According to a search for hops corrected in HSE06 (with a learned potential, which alone relaxed some or all structures), Na₂Pb₃Br₈ (R-3m) (ion: Br, by: vacancy, directions: 1) (remark: here with no correction for the supercell's size) has an E_m(V_Br) along the lowest-barrier path (HSE06) of 0.133 eV.

According to a search for hops corrected in HSE06 (with a learned potential, which alone relaxed some or all structures), Li₃BiBr₆ (C2) (remark: here with no correction for the supercell's size) has an E_m(V_Br) along the lowest-barrier path (HSE06) of 0.318 eV.

At the a search for hops corrected in HSE06 (with a learned potential, which alone relaxed some or all structures) level, RbBi₂Br₇ (P-1) shows an E_m(V_Br) along the lowest-barrier path (HSE06) of 0.288 eV.